Relaxed structures from a DFT study of Ta on Zr's site next to a vacancy of O in ZrO2 (P21/c)

They can include metastable forms and reference structures, such as a clean host or a free molecule. Learned potentials proposed many of the starting structures, and made any amorphous part.

A periodic cell (O95TaZr47, charge +1), relaxed in HSE06:
143
Lattice="-4.2653 -10.3944 -5.2491 4.2653 -10.3944 5.2491 -11.1837 5.1972 5.2491" pbc="T T T"
Zr -3.378 -10.174 -3.718
O -4.938 -9.047 -2.765
O -4.459 -11.729 -2.564
O -4.482 -6.516 -2.493
O -2.587 -4.265 -1.855
O -2.602 -14.706 -1.827
O -7.751 -9.495 -1.836
O -2.619 -9.499 -1.835
Zr -6.051 -10.608 -1.54
Zr -6.056 -5.411 -1.514
Zr -3.801 -13.214 -1.103
Zr -8.959 -8.014 -1.098
Zr -3.806 -8.005 -1.096
O -2.091 -17.318 -0.794
O -7.248 -12.089 -0.792
O -2.092 -12.102 -0.795
O -12.431 -6.866 -0.762
O -7.255 -6.892 -0.785
O -2.101 -6.88 -0.786
O -0.218 -19.685 -0.17
O -5.374 -14.328 -0.121
O -0.221 -14.344 -0.118
O -10.534 -9.125 -0.121
O -5.372 -9.125 -0.13
O -0.23 -9.124 -0.122
O -10.534 -3.929 -0.122
O -5.379 -3.924 -0.129
O -0.225 -3.883 -0.127
O -4.91 -11.656 0.096
O -10.076 -6.46 0.119
O -4.925 -6.455 0.134
O -3.044 -3.489 0.749
O -3.046 -13.889 0.784
O -8.198 -8.693 0.785
O -3.037 -8.687 0.785
O -13.378 -3.475 0.786
O -8.195 -3.5 0.78
Zr -1.371 -17.953 1.116
Zr -6.485 -12.766 1.09
Zr -1.342 -12.772 1.098
Zr -11.637 -7.569 1.107
Zr -6.494 -7.572 1.106
Zr -1.334 -7.571 1.098
Zr -11.649 -2.378 1.096
Zr -6.492 -2.38 1.097
Zr -1.33 -2.364 1.103
Zr -4.259 -15.364 1.523
Zr 0.894 -15.381 1.526
Zr -9.398 -10.174 1.521
Zr -4.245 -10.168 1.516
Zr 0.905 -10.184 1.526
Zr -9.399 -4.973 1.525
Zr -4.24 -4.966 1.526
Zr 0.9 -4.973 1.534
Zr -4.257 0.218 1.527
O -2.544 -16.487 1.836
O -7.694 -11.294 1.832
O -2.532 -11.284 1.832
O -12.858 -6.09 1.829
O -7.701 -6.099 1.849
O -2.542 -6.094 1.839
O -7.694 -0.906 1.841
O -2.546 -0.895 1.829
O -5.825 -14.256 2.499
O -0.667 -14.252 2.51
O -10.972 -9.066 2.505
O -5.814 -9.059 2.498
O -0.618 -9.062 2.512
O -10.976 -3.86 2.5
O -5.818 -3.861 2.503
O -0.664 -3.86 2.507
O -5.82 1.335 2.506
O -5.371 -16.92 2.742
O -10.512 -11.747 2.742
O -5.357 -11.726 2.733
O -0.201 -11.726 2.749
O -10.524 -6.531 2.745
O -0.212 -6.533 2.748
O -10.518 -1.328 2.745
O -5.359 -1.332 2.743
O -5.369 -6.524 2.769
O -8.631 -14.673 3.398
O -3.492 -14.689 3.405
O -8.637 -9.492 3.408
O -3.478 -9.481 3.402
O -8.643 -4.293 3.413
O -3.478 -4.283 3.398
O -8.633 0.887 3.413
O 1.723 -9.542 3.464
Zr -6.932 -15.809 3.725
Zr -12.079 -10.623 3.719
Zr -6.933 -10.612 3.714
Zr -1.784 -10.614 3.725
Zr -12.09 -5.409 3.721
Zr -6.94 -5.414 3.734
Zr -1.782 -5.415 3.722
Zr -12.082 -0.207 3.722
Zr -6.925 -0.228 3.728
Zr -9.834 -13.219 4.146
Zr -4.695 -13.21 4.146
Zr 0.447 -13.218 4.142
Zr -9.846 -8.019 4.145
Zr -9.845 -2.813 4.149
Zr -4.69 -2.816 4.145
Zr -9.811 2.354 4.148
Zr -4.689 -8.016 4.153
Zr 0.462 -8.016 4.158
O 2.221 -12.038 4.432
O -8.143 -12.094 4.455
O -2.988 -12.088 4.461
O -8.148 -6.887 4.481
O -2.995 -6.88 4.476
O -8.138 -1.704 4.469
O -6.265 -9.129 5.121
O -1.113 -9.13 5.126
O -6.26 -3.93 5.134
O -10.966 -11.698 5.376
O -5.811 -11.66 5.364
O -0.648 -11.66 5.365
O -10.948 -6.458 5.377
O -5.822 -6.468 5.428
O -0.647 -6.47 5.367
O -5.805 -1.265 5.369
O -10.958 -1.241 5.369
O -9.082 -8.695 6.031
O -3.925 -8.706 6.032
O 1.211 -8.687 6.044
O -3.926 -3.506 6.03
O -9.088 1.713 6.044
O -9.089 -3.5 6.05
Zr -7.393 -7.594 6.349
Zr -2.228 -7.576 6.349
Zr -7.382 -2.384 6.35
Zr -5.129 -10.184 6.764
Zr -5.128 -4.959 6.78
O -8.579 -11.283 7.088
O -8.55 -6.087 7.141
O -3.46 -6.121 7.11
O -8.578 -0.896 7.086
O -6.681 -9.042 7.741
O -6.748 -3.901 7.773
O -6.311 -6.481 8.146
Ta -7.824 -5.44 8.99

A periodic cell (O95TaZr47, net moment 1 μB), relaxed in HSE06:
143
Lattice="-4.2653 -10.3944 -5.2491 4.2653 -10.3944 5.2491 -11.1837 5.1972 5.2491" pbc="T T T"
Zr -3.365 -10.172 -3.737
O -4.932 -9.059 -2.754
O -4.468 -11.729 -2.536
O -4.476 -6.529 -2.494
O -2.607 -14.701 -1.834
O -7.748 -9.492 -1.838
O -2.606 -9.493 -1.843
O -2.599 -4.29 -1.836
Zr -6.046 -10.613 -1.533
Zr -6.047 -5.415 -1.52
Zr -3.804 -13.213 -1.106
Zr -8.956 -8.015 -1.099
Zr -3.808 -8.017 -1.098
O -2.095 -17.295 -0.79
O -7.247 -12.092 -0.79
O -2.094 -12.096 -0.794
O -12.421 -6.889 -0.793
O -7.253 -6.893 -0.781
O -2.101 -6.892 -0.787
O -0.235 -19.581 -0.147
O -5.374 -14.326 -0.125
O -0.23 -14.333 -0.124
O -10.529 -9.126 -0.122
O -5.376 -9.128 -0.124
O -0.227 -9.126 -0.121
O -10.531 -3.933 -0.123
O -5.369 -3.933 -0.119
O -0.246 -3.929 -0.128
O -4.912 -11.657 0.109
O -10.078 -6.463 0.119
O -4.923 -6.463 0.139
O -3.044 -13.89 0.782
O -8.198 -8.694 0.788
O -3.041 -8.696 0.784
O -13.358 -3.485 0.79
O -8.194 -3.507 0.779
O -3.044 -3.486 0.792
Zr -1.345 -17.977 1.095
Zr -6.487 -12.77 1.096
Zr -1.337 -12.772 1.099
Zr -11.654 -7.578 1.091
Zr -6.495 -7.574 1.109
Zr -1.336 -7.577 1.101
Zr -11.642 -2.373 1.093
Zr -6.489 -2.386 1.099
Zr -1.347 -2.374 1.086
Zr -4.245 -15.373 1.52
Zr 0.892 -15.373 1.528
Zr -9.4 -10.174 1.526
Zr -4.248 -10.172 1.524
Zr 0.912 -10.165 1.54
Zr -9.403 -4.978 1.523
Zr -4.25 -4.975 1.536
Zr 0.897 -4.976 1.526
Zr -4.251 0.216 1.524
O -2.539 -16.496 1.837
O -7.69 -11.285 1.836
O -2.541 -11.292 1.837
O -12.845 -6.086 1.828
O -7.699 -6.099 1.848
O -2.546 -6.098 1.84
O -7.692 -0.909 1.839
O -2.547 -0.901 1.843
O -5.818 -14.26 2.497
O -0.67 -14.255 2.505
O -10.973 -9.064 2.499
O -5.816 -9.058 2.504
O -0.654 -9.069 2.499
O -10.971 -3.858 2.5
O -5.819 -3.862 2.506
O -0.671 -3.862 2.5
O -5.814 1.334 2.501
O -5.367 -16.924 2.743
O -10.515 -11.749 2.744
O -5.361 -11.728 2.742
O -0.203 -11.727 2.745
O -10.521 -6.531 2.746
O -0.211 -6.542 2.744
O -10.517 -1.324 2.745
O -5.359 -1.333 2.746
O -5.374 -6.526 2.782
O -8.629 -14.675 3.407
O -3.486 -14.694 3.407
O -8.642 -9.494 3.421
O -3.484 -9.488 3.407
O 1.701 -9.516 3.403
O -8.638 -4.29 3.404
O -3.485 -4.297 3.416
O -8.633 0.895 3.415
Zr -6.938 -15.817 3.723
Zr -12.081 -10.617 3.721
Zr -6.937 -10.618 3.727
Zr -1.784 -10.618 3.726
Zr -12.083 -5.412 3.723
Zr -6.95 -5.419 3.744
Zr -1.776 -5.424 3.725
Zr -12.09 -0.221 3.727
Zr -6.938 -0.216 3.725
Zr -4.693 -13.216 4.147
Zr 0.492 -8.048 4.14
Zr -9.843 -2.813 4.146
Zr -4.689 -2.814 4.149
Zr -9.878 2.391 4.142
Zr -9.856 -13.232 4.151
Zr 0.469 -13.199 4.153
Zr -9.842 -8.009 4.154
Zr -4.694 -8.024 4.164
O -8.144 -12.094 4.462
O -2.989 -12.095 4.46
O 2.159 -12.052 4.464
O -8.153 -6.876 4.478
O -2.997 -6.886 4.473
O -8.137 -1.702 4.464
O -6.259 -9.14 5.13
O -1.107 -9.133 5.122
O -6.26 -3.933 5.13
O -10.954 3.949 5.289
O -10.956 -11.672 5.374
O -5.803 -11.667 5.369
O -0.662 -11.662 5.372
O -10.946 -6.456 5.38
O -0.653 -6.463 5.37
O -10.955 -1.261 5.37
O -5.807 -1.263 5.373
O -5.819 -6.479 5.46
O -3.912 -8.712 6.028
O 1.221 -8.698 6.035
O -9.078 -3.501 6.026
O -3.934 -3.478 6.042
O -9.109 1.721 6.045
O -9.108 -8.671 6.059
Zr -2.219 -7.573 6.346
Zr -7.378 -2.382 6.349
Zr -7.386 -7.587 6.39
Zr -5.117 -10.176 6.776
Zr -5.138 -4.961 6.782
O -8.571 -11.274 7.082
O -3.459 -6.121 7.105
O -8.496 -6.042 7.12
O -8.577 -0.894 7.081
O -6.652 -9.017 7.755
O -6.744 -3.899 7.76
Ta -7.741 -5.492 8.924

A periodic cell (O95TaZr47, charge -1), relaxed in HSE06:
143
Lattice="-4.2653 -10.3944 -5.2491 4.2653 -10.3944 5.2491 -11.1837 5.1972 5.2491" pbc="T T T"
Zr -3.37 -10.169 -3.749
O -4.935 -9.061 -2.752
O -4.471 -11.728 -2.537
O -4.475 -6.535 -2.493
O -2.61 -14.699 -1.834
O -7.749 -9.491 -1.834
O -2.608 -9.494 -1.841
O -2.606 -4.306 -1.829
Zr -6.045 -10.614 -1.534
Zr -6.041 -5.415 -1.522
Zr -3.809 -13.211 -1.109
Zr -8.958 -8.013 -1.099
Zr -3.803 -8.019 -1.097
O -2.089 -17.299 -0.797
O -7.243 -12.096 -0.797
O -2.097 -12.097 -0.795
O -12.419 -6.881 -0.798
O -7.251 -6.892 -0.782
O -2.097 -6.898 -0.787
O -0.217 -19.58 -0.142
O -5.376 -14.325 -0.127
O -0.232 -14.33 -0.125
O -10.528 -9.125 -0.123
O -5.376 -9.129 -0.123
O -0.227 -9.123 -0.121
O -10.527 -3.938 -0.123
O -5.374 -3.939 -0.113
O -0.271 -3.922 -0.133
O -4.912 -11.655 0.107
O -10.074 -6.466 0.119
O -4.922 -6.465 0.142
O -3.045 -13.89 0.781
O -8.198 -8.69 0.789
O -3.041 -8.696 0.789
O -13.348 -3.487 0.791
O -8.192 -3.513 0.779
O -3.058 -3.481 0.813
Zr -1.338 -17.985 1.088
Zr -6.497 -12.773 1.097
Zr -1.335 -12.774 1.099
Zr -11.674 -7.579 1.077
Zr -6.495 -7.574 1.109
Zr -1.333 -7.574 1.1
Zr -11.639 -2.376 1.093
Zr -6.484 -2.394 1.103
Zr -1.352 -2.369 1.073
Zr -4.242 -15.374 1.518
Zr 0.893 -15.373 1.53
Zr -9.404 -10.171 1.528
Zr -4.25 -10.174 1.525
Zr 0.915 -10.161 1.548
Zr -9.406 -4.984 1.523
Zr -4.254 -4.975 1.544
Zr 0.9 -4.961 1.513
Zr -4.252 0.214 1.525
O -2.533 -16.496 1.832
O -7.684 -11.268 1.832
O -2.543 -11.296 1.835
O -12.845 -6.082 1.828
O -2.545 -6.096 1.838
O -7.685 -0.92 1.839
O -2.547 -0.893 1.845
O -7.699 -6.103 1.851
O -5.811 -14.257 2.494
O -0.673 -14.259 2.502
O -10.976 -9.061 2.497
O -5.814 -9.055 2.502
O -0.665 -9.069 2.497
O -10.972 -3.868 2.499
O -5.821 -3.863 2.513
O -0.673 -3.862 2.498
O -5.812 1.336 2.499
O -5.361 -16.925 2.741
O -10.509 -11.735 2.747
O -5.361 -11.727 2.743
O -0.206 -11.731 2.742
O -10.522 -6.531 2.746
O -0.209 -6.547 2.741
O -10.514 -1.346 2.742
O -5.376 -6.527 2.785
O -5.356 -1.333 2.75
O -8.616 -14.664 3.41
O -3.482 -14.698 3.406
O -8.642 -9.488 3.424
O -3.486 -9.496 3.408
O 1.691 -9.533 3.406
O -8.639 -4.292 3.404
O -3.49 -4.307 3.43
O -8.631 0.901 3.402
Zr -6.944 -15.82 3.721
Zr -12.079 -10.612 3.718
Zr -6.936 -10.619 3.73
Zr -1.783 -10.621 3.725
Zr -12.083 -5.413 3.721
Zr -1.77 -5.427 3.723
Zr -12.081 -0.219 3.722
Zr -6.952 -0.209 3.722
Zr -6.956 -5.431 3.757
Zr -9.86 -13.238 4.149
Zr -4.693 -13.219 4.147
Zr 0.505 -8.064 4.131
Zr -9.84 -2.816 4.146
Zr -9.933 2.437 4.094
Zr 0.482 -13.193 4.161
Zr -9.837 -8.001 4.159
Zr -4.696 -8.026 4.168
Zr -4.691 -2.816 4.16
O -8.142 -12.088 4.464
O -2.988 -12.1 4.458
O 2.138 -12.066 4.473
O -8.163 -6.87 4.486
O -2.99 -6.894 4.465
O -8.137 -1.702 4.462
O -6.246 -9.155 5.127
O -1.102 -9.136 5.119
O -6.266 -3.944 5.136
O -10.943 3.953 5.3
O -10.955 -11.668 5.374
O -5.798 -11.679 5.367
O -0.671 -11.662 5.377
O -10.951 -6.455 5.38
O -0.652 -6.459 5.368
O -10.953 -1.254 5.366
O -5.808 -1.26 5.376
O -5.816 -6.499 5.464
O -3.897 -8.716 6.02
O 1.22 -8.694 6.038
O -9.081 -3.489 6.029
O -9.127 1.733 6.04
O -9.115 -8.668 6.072
O -3.949 -3.445 6.058
Zr -2.214 -7.571 6.341
Zr -7.379 -7.599 6.442
Zr -7.374 -2.379 6.354
Zr -5.106 -10.181 6.769
Zr -5.162 -4.983 6.795
O -8.573 -11.281 7.081
O -3.449 -6.112 7.093
O -8.486 -6.013 7.089
O -8.572 -0.883 7.076
O -6.643 -9.089 7.738
O -6.761 -3.867 7.769
Ta -7.68 -5.547 8.857

A periodic cell (O95TaZr47, charge +1), relaxed in DD-r2SCAN (20.6% exact exchange):
143
Lattice="-4.2734 -10.3983 -5.2344 4.2734 -10.3983 5.2344 -11.1317 5.1992 5.2344" pbc="T T T"
Zr -3.385 -10.185 -3.708
O -4.943 -9.052 -2.75
O -4.45 -11.738 -2.561
O -4.471 -6.524 -2.491
O -2.621 -14.74 -1.799
O -7.755 -9.525 -1.808
O -2.637 -9.529 -1.808
O -2.603 -4.291 -1.829
Zr -6.039 -10.609 -1.533
Zr -6.043 -5.411 -1.509
Zr -3.797 -13.216 -1.1
Zr -8.939 -8.014 -1.093
Zr -3.801 -8.005 -1.092
O -2.069 -17.353 -0.813
O -7.215 -12.12 -0.807
O -2.072 -12.134 -0.814
O -12.38 -6.897 -0.781
O -7.22 -6.922 -0.802
O -2.081 -6.91 -0.803
O -0.232 -19.69 -0.16
O -0.23 -14.352 -0.11
O -5.367 -14.338 -0.113
O -10.514 -9.133 -0.113
O -5.366 -9.133 -0.121
O -0.238 -9.133 -0.113
O -10.512 -3.934 -0.114
O -5.372 -3.93 -0.121
O -0.233 -3.891 -0.121
O -4.889 -11.66 0.091
O -10.039 -6.463 0.114
O -4.904 -6.458 0.128
O -3.052 -13.871 0.804
O -8.19 -8.675 0.805
O -3.043 -8.67 0.805
O -13.357 -3.453 0.806
O -8.187 -3.48 0.8
O -3.048 -3.471 0.767
Zr -1.359 -17.97 1.111
Zr -6.462 -12.779 1.089
Zr -1.333 -12.785 1.096
Zr -11.599 -7.579 1.105
Zr -6.47 -7.583 1.104
Zr -1.325 -7.582 1.097
Zr -11.611 -2.386 1.094
Zr -6.469 -2.388 1.096
Zr -1.322 -2.371 1.099
Zr -4.241 -15.379 1.519
Zr 0.895 -15.393 1.523
Zr -9.368 -10.185 1.518
Zr -4.229 -10.18 1.514
Zr 0.906 -10.196 1.524
Zr -9.369 -4.983 1.523
Zr -4.225 -4.976 1.523
Zr 0.901 -4.982 1.53
Zr -4.241 0.211 1.524
O -2.511 -16.473 1.81
O -7.649 -11.277 1.808
O -2.501 -11.267 1.807
O -12.796 -6.068 1.803
O -7.655 -6.08 1.825
O -2.511 -6.075 1.814
O -7.649 -0.884 1.817
O -2.518 -0.876 1.808
O -5.806 -14.262 2.5
O -0.664 -14.257 2.51
O -10.94 -9.069 2.506
O -5.796 -9.063 2.499
O -0.614 -9.067 2.513
O -10.944 -3.861 2.501
O -5.801 -3.863 2.505
O -0.66 -3.862 2.507
O -5.803 1.335 2.507
O -5.337 -16.932 2.729
O -10.466 -11.756 2.729
O -5.324 -11.735 2.721
O -0.183 -11.735 2.737
O -10.476 -6.538 2.733
O -0.194 -6.541 2.735
O -10.471 -1.334 2.732
O -5.328 -1.338 2.732
O -5.336 -6.531 2.756
O -8.612 -14.705 3.412
O -3.486 -14.722 3.417
O -8.618 -9.521 3.421
O -3.473 -9.511 3.415
O -8.623 -4.321 3.426
O -3.472 -4.31 3.41
O -8.616 0.86 3.428
O 1.717 -9.57 3.477
Zr -6.896 -15.812 3.716
Zr -12.03 -10.623 3.711
Zr -6.898 -10.613 3.706
Zr -1.764 -10.615 3.716
Zr -12.04 -5.408 3.712
Zr -6.904 -5.413 3.725
Zr -1.761 -5.415 3.712
Zr -12.032 -0.205 3.713
Zr -6.89 -0.225 3.719
Zr -9.793 -13.219 4.136
Zr -4.667 -13.213 4.136
Zr 0.461 -13.219 4.132
Zr -9.805 -8.018 4.135
Zr -4.663 -8.016 4.144
Zr 0.475 -8.016 4.148
Zr -9.803 -2.812 4.139
Zr -4.663 -2.814 4.137
Zr -9.77 2.358 4.137
O -8.086 -12.125 4.423
O -2.946 -12.119 4.429
O 2.244 -12.063 4.403
O -2.953 -6.909 4.445
O -8.081 -1.732 4.438
O -8.092 -6.913 4.451
O -6.236 -9.137 5.116
O -1.098 -9.138 5.119
O -6.231 -3.937 5.13
O -5.767 -11.665 5.344
O -0.619 -11.665 5.346
O -0.616 -6.472 5.346
O -5.762 -1.266 5.35
O -10.899 -1.243 5.35
O -10.907 -11.699 5.355
O -10.889 -6.46 5.357
O -5.777 -6.472 5.408
O -9.053 -8.675 6.037
O -3.91 -8.687 6.039
O 1.214 -8.67 6.048
O -3.911 -3.486 6.037
O -9.058 -3.48 6.056
O -9.062 1.74 6.051
Zr -7.348 -7.603 6.335
Zr -2.196 -7.587 6.333
Zr -7.337 -2.393 6.334
Zr -5.091 -10.196 6.746
Zr -5.092 -4.97 6.766
O -8.51 -11.265 7.048
O -8.509 -0.872 7.045
O -8.483 -6.069 7.107
O -3.406 -6.102 7.072
O -6.641 -9.045 7.728
O -6.71 -3.904 7.763
O -6.257 -6.485 8.118
Ta -7.767 -5.439 8.968

A periodic cell (O95TaZr47, net moment 1 μB), relaxed in DD-r2SCAN (20.6% exact exchange):
143
Lattice="-4.2734 -10.3983 -5.2344 4.2734 -10.3983 5.2344 -11.1317 5.1992 5.2344" pbc="T T T"
Zr -3.373 -10.182 -3.727
O -4.938 -9.062 -2.739
O -4.459 -11.736 -2.534
O -4.467 -6.534 -2.493
O -2.626 -14.73 -1.808
O -7.752 -9.519 -1.811
O -2.625 -9.521 -1.816
O -2.616 -4.314 -1.811
Zr -6.035 -10.613 -1.527
Zr -6.035 -5.413 -1.516
Zr -3.801 -13.213 -1.103
Zr -8.938 -8.013 -1.095
Zr -3.804 -8.015 -1.094
O -2.076 -17.325 -0.807
O -7.214 -12.121 -0.805
O -2.076 -12.125 -0.812
O -12.373 -6.917 -0.811
O -7.22 -6.919 -0.798
O -2.082 -6.919 -0.805
O -0.241 -19.592 -0.141
O -5.368 -14.334 -0.118
O -0.238 -14.34 -0.116
O -10.509 -9.132 -0.115
O -5.37 -9.134 -0.115
O -0.235 -9.132 -0.113
O -10.51 -3.937 -0.116
O -5.364 -3.937 -0.112
O -0.254 -3.932 -0.122
O -4.892 -11.659 0.103
O -10.043 -6.464 0.112
O -4.902 -6.464 0.133
O -3.05 -13.872 0.801
O -8.19 -8.674 0.807
O -3.047 -8.676 0.803
O -13.337 -3.461 0.81
O -8.186 -3.485 0.798
O -3.05 -3.467 0.81
Zr -1.335 -17.991 1.091
Zr -6.465 -12.78 1.095
Zr -1.329 -12.782 1.097
Zr -11.617 -7.586 1.089
Zr -6.472 -7.582 1.107
Zr -1.328 -7.585 1.099
Zr -11.605 -2.38 1.09
Zr -6.467 -2.393 1.097
Zr -1.341 -2.378 1.083
Zr -4.229 -15.385 1.516
Zr 0.892 -15.384 1.524
Zr -9.37 -10.183 1.523
Zr -4.234 -10.182 1.521
Zr 0.914 -10.174 1.538
Zr -9.373 -4.986 1.519
Zr -4.235 -4.983 1.533
Zr 0.897 -4.983 1.522
Zr -4.236 0.21 1.521
O -2.509 -16.481 1.812
O -7.646 -11.265 1.811
O -2.512 -11.274 1.812
O -12.784 -6.063 1.802
O -7.654 -6.078 1.823
O -2.516 -6.078 1.816
O -7.646 -0.885 1.814
O -2.519 -0.881 1.824
O -5.801 -14.265 2.497
O -0.668 -14.259 2.505
O -10.942 -9.064 2.499
O -5.8 -9.06 2.505
O -0.65 -9.072 2.499
O -10.939 -3.858 2.5
O -5.802 -3.863 2.506
O -0.669 -3.862 2.499
O -5.797 1.336 2.501
O -5.335 -16.933 2.729
O -10.469 -11.751 2.731
O -5.33 -11.735 2.728
O -0.187 -11.734 2.732
O -10.474 -6.535 2.732
O -0.194 -6.547 2.731
O -10.471 -1.328 2.731
O -5.328 -1.337 2.734
O -5.342 -6.53 2.768
O -8.609 -14.704 3.42
O -3.481 -14.724 3.418
O -8.623 -9.52 3.433
O -3.48 -9.515 3.419
O 1.696 -9.538 3.408
O -8.619 -4.316 3.415
O -3.48 -4.322 3.427
O -8.615 0.87 3.427
Zr -6.904 -15.818 3.713
Zr -12.033 -10.615 3.711
Zr -6.903 -10.617 3.717
Zr -1.765 -10.617 3.716
Zr -12.035 -5.408 3.714
Zr -6.914 -5.416 3.733
Zr -1.756 -5.421 3.715
Zr -12.04 -0.216 3.716
Zr -6.903 -0.212 3.716
Zr -9.815 -13.23 4.14
Zr -4.667 -13.217 4.135
Zr 0.48 -13.199 4.143
Zr -9.803 -8.006 4.142
Zr 0.504 -8.047 4.128
Zr -9.801 -2.81 4.135
Zr -4.663 -2.811 4.138
Zr -9.835 2.395 4.131
Zr -4.668 -8.021 4.155
O -8.088 -12.122 4.43
O -2.948 -12.124 4.427
O 2.176 -12.073 4.439
O -8.097 -6.903 4.447
O -2.955 -6.913 4.441
O -8.08 -1.727 4.43
O -6.232 -9.146 5.124
O -1.092 -9.139 5.114
O -6.231 -3.938 5.122
O -5.76 -11.669 5.348
O -0.624 -6.464 5.348
O -10.897 -1.26 5.349
O -10.897 3.953 5.269
O -10.899 -11.674 5.353
O -0.636 -11.664 5.353
O -10.889 -6.457 5.359
O -5.776 -6.48 5.439
O -5.764 -1.261 5.353
O -3.897 -8.692 6.033
O 1.224 -8.681 6.036
O -9.046 -3.481 6.028
O -3.92 -3.457 6.048
O -9.079 -8.65 6.064
O -9.08 1.747 6.05
Zr -2.188 -7.582 6.328
Zr -7.333 -2.387 6.332
Zr -7.342 -7.597 6.371
Zr -5.08 -10.187 6.757
Zr -5.102 -4.967 6.766
O -8.503 -11.254 7.041
O -8.51 -0.87 7.041
O -3.406 -6.099 7.066
O -8.43 -6.027 7.084
O -6.616 -9.022 7.741
O -6.701 -3.889 7.745
Ta -7.681 -5.491 8.895

A periodic cell (O95TaZr47, charge -1), relaxed in DD-r2SCAN (20.6% exact exchange):
143
Lattice="-4.2734 -10.3983 -5.2344 4.2734 -10.3983 5.2344 -11.1317 5.1992 5.2344" pbc="T T T"
Zr -3.379 -10.177 -3.739
O -4.941 -9.062 -2.737
O -4.463 -11.734 -2.535
O -4.465 -6.539 -2.493
O -2.629 -14.727 -1.809
O -7.753 -9.517 -1.808
O -2.627 -9.52 -1.815
O -2.621 -4.328 -1.805
Zr -6.035 -10.613 -1.527
Zr -6.03 -5.412 -1.518
Zr -3.806 -13.21 -1.106
Zr -8.94 -8.01 -1.096
Zr -3.8 -8.016 -1.093
O -2.071 -17.326 -0.814
O -7.211 -12.124 -0.812
O -2.079 -12.125 -0.813
O -12.374 -6.907 -0.816
O -7.219 -6.917 -0.799
O -2.079 -6.924 -0.805
O -0.224 -19.588 -0.135
O -5.37 -14.333 -0.12
O -0.241 -14.336 -0.118
O -10.508 -9.129 -0.117
O -5.37 -9.133 -0.115
O -0.235 -9.128 -0.114
O -10.507 -3.94 -0.116
O -5.367 -3.943 -0.106
O -0.277 -3.924 -0.129
O -4.892 -11.657 0.102
O -10.041 -6.465 0.112
O -4.901 -6.465 0.135
O -3.051 -13.871 0.799
O -8.19 -8.668 0.807
O -3.048 -8.676 0.808
O -13.327 -3.463 0.81
O -8.184 -3.491 0.797
O -3.063 -3.461 0.83
Zr -1.329 -17.999 1.083
Zr -6.477 -12.783 1.096
Zr -1.327 -12.783 1.096
Zr -11.638 -7.585 1.075
Zr -6.472 -7.581 1.107
Zr -1.325 -7.582 1.097
Zr -11.603 -2.382 1.089
Zr -6.462 -2.4 1.101
Zr -1.346 -2.37 1.07
Zr -4.226 -15.386 1.514
Zr 0.893 -15.383 1.526
Zr -9.374 -10.178 1.525
Zr -4.236 -10.183 1.521
Zr 0.919 -10.169 1.546
Zr -9.376 -4.99 1.519
Zr -4.239 -4.982 1.54
Zr 0.899 -4.967 1.509
Zr -4.237 0.209 1.521
O -2.503 -16.481 1.807
O -2.515 -11.276 1.811
O -7.639 -11.246 1.807
O -12.785 -6.059 1.802
O -7.655 -6.081 1.826
O -2.515 -6.075 1.814
O -7.639 -0.895 1.814
O -2.52 -0.872 1.827
O -5.794 -14.262 2.493
O -0.67 -14.262 2.502
O -10.945 -9.059 2.496
O -5.797 -9.056 2.503
O -0.661 -9.071 2.497
O -10.94 -3.867 2.499
O -5.804 -3.864 2.514
O -0.671 -3.861 2.496
O -5.795 1.339 2.498
O -5.329 -16.934 2.726
O -10.462 -11.734 2.734
O -5.331 -11.734 2.73
O -0.19 -11.737 2.73
O -0.191 -6.551 2.726
O -10.476 -6.534 2.733
O -10.468 -1.348 2.727
O -5.325 -1.336 2.738
O -5.344 -6.53 2.772
O -8.594 -14.688 3.422
O -3.477 -14.727 3.416
O 1.69 -9.552 3.409
O -8.623 -9.513 3.434
O -3.482 -9.522 3.42
O -8.619 -4.316 3.414
O -3.484 -4.331 3.441
O -8.613 0.877 3.415
Zr -6.91 -15.82 3.709
Zr -12.032 -10.609 3.709
Zr -6.903 -10.616 3.72
Zr -1.765 -10.62 3.716
Zr -12.035 -5.408 3.711
Zr -6.92 -5.426 3.746
Zr -1.75 -5.423 3.713
Zr -12.032 -0.215 3.711
Zr -6.916 -0.204 3.713
Zr -9.82 -13.234 4.137
Zr -4.667 -13.22 4.134
Zr 0.517 -8.063 4.119
Zr -9.798 -7.998 4.147
Zr -9.799 -2.813 4.134
Zr -9.89 2.439 4.083
Zr 0.493 -13.192 4.151
Zr -4.671 -8.022 4.158
Zr -4.665 -2.812 4.15
O -8.088 -12.113 4.432
O -2.948 -12.128 4.426
O -2.949 -6.92 4.433
O -8.081 -1.726 4.428
O 2.153 -12.082 4.451
O -8.107 -6.895 4.454
O -6.22 -9.159 5.121
O -1.088 -9.141 5.111
O -6.239 -3.947 5.128
O -5.755 -11.68 5.346
O -0.622 -6.46 5.346
O -10.896 -1.252 5.344
O -10.887 3.959 5.278
O -10.898 -11.668 5.353
O -0.645 -11.664 5.358
O -10.894 -6.454 5.359
O -5.773 -6.5 5.442
O -5.766 -1.256 5.355
O -3.884 -8.695 6.026
O 1.223 -8.677 6.038
O -9.049 -3.468 6.03
O -9.097 1.758 6.045
O -9.086 -8.647 6.075
O -3.935 -3.419 6.065
Zr -2.184 -7.578 6.323
Zr -7.328 -2.382 6.337
Zr -7.336 -7.609 6.421
Zr -5.07 -10.193 6.75
Zr -5.128 -4.988 6.78
O -8.506 -11.26 7.042
O -8.507 -0.859 7.036
O -3.398 -6.09 7.053
O -8.419 -5.999 7.053
O -6.604 -9.093 7.721
O -6.719 -3.854 7.755
Ta -7.617 -5.546 8.825
